r²SCAN predicts that Hf₈VMo (P2/m, #10) (superlattice with a 1 + 1 repeat) has a mean distance from Mo to its 8 nearest neighbours of 2.902 Å and a mean distance from V to its 8 nearest neighbours of 2.917 Å.